Calculated properties

olivine lithium manganese phosphate was studied in r2SCAN+U shifted to the HSE06 gap, where its a-axis refractive index at 589 nm equals 1.69, its n_b(589 nm) equals 1.68 and its RI at 589 nm (along c) equals 1.69. In experiments on it, the refractive index is 1.673 (at 589 nm, greatest principal value) and the refractive index is 1.673 (lithiophilite, olivine type, at 589 nm, middle principal value, natural mineral). tetragonal Hf₂Pd₂GaSb (space group I-42d, no. 122) was studied in r2SCAN + spin-orbit coupling, where its VB spin splitting equals 46 meV and its spin-orbit-induced spin splitting in the conduction band equals 0.00 meV.